Computed values

compound  symmetry  theory  VB1–VB2 splitting [eV]
K3Bi2(AsO4)3  C2/c  r²SCAN  0.00